DFT results

At the r2SCAN meta-GGA level, Sc2MoRh5B2 (P4/mbm) shows a principal EFG component Vzz at the Sc site of 1.47 ×10²¹ V/m², an asymmetry parameter of the electric field gradient at Sc of 0.42, an abs(CQ) for Sc of 7.84 MHz, a frequency of the uppermost Sc NQR line of 1.65 MHz, a principal EFG component Vzz at the Mo site of -2.21 ×10²¹ V/m² and an asymmetry parameter of the electric field gradient at Mo of 0.00.
At the r2SCAN+rVV10 level, triclinic C8H6ClN3O (P-1) shows a hole effective mass at 19° from the normal to the ab plane of 3.3 m_0, a hole effective mass at 11° from the b axis of 7.3 m_0 and a hole effective mass mh* at 17° from the (100) normal of 31 m_0.
At the r2SCAN meta-GGA level, tetragonal HfRuPtAl (I-4m2) shows an elastic shear modulus of 97.1 GPa, a Young modulus of 253 GPa, a Poisson ratio (ν) of 0.30, a crystallographic density Dx of 13.3 g cm⁻³, a bulk modulus (K) of 212 GPa and a universal anisotropy factor AU of 0.47.
At the r2SCAN+rVV10 level, monoclinic TiTaTe4 (C2/m) shows a density of states at the Fermi energy including spin-orbit interaction of 0.55 per eV per atom.
At the r2SCAN+U+rVV10 shifted to the HSE06 gap level, rhombohedral SnV3Br8 (R-3m) shows a lowest photon energy with direct absorption coefficient α_dir ≥ 1 μm⁻¹ of 3.31 eV, a computed E_onset − Eg of 0.10 eV, a lowest photon energy with direct absorption coefficient α_dir ≥ 10 μm⁻¹ of 3.97 eV, an optical absorption coefficient for vertical transitions at a wavelength of 589 nm of 0.00 per μm and a maximum theoretical PV efficiency for a 0.5-micrometer-thick absorber (direct absorption only) of 1.9 %.
At the r2SCAN+rVV10 level, rhombohedral SnSb3 (R-3m) shows a Sb–Sb nearest-neighbor distance of 2.87 Å and a closest Sn–Sb contact distance of 2.98 Å.
At the r2SCAN+U+rVV10 shifted to the HSE06 gap level, tetragonal Cs3Mn2Br2Cl5 (I4/mmm) shows a lowest photon energy with direct absorption coefficient α_dir ≥ 1 μm⁻¹ of 5.43 eV, a computed E_onset − Eg of 0.26 eV, a lowest photon energy with direct absorption coefficient α_dir ≥ 10 μm⁻¹ of 5.74 eV, an optical absorption coefficient for vertical transitions at a wavelength of 589 nm of 0.00 per μm and a maximum theoretical PV efficiency for a 0.5-micrometer-thick absorber (direct absorption only) of 0.0 %.
According to r2SCAN+rVV10, triclinic ReH7C2O5 (P-1) has a computed VBM–CBM gap of 3.60 eV.